First-principles data

Crystal, Space group, Method, K0 [GPa]
InGa2Sb2As, Cmc21, r2SCAN+rVV10, 57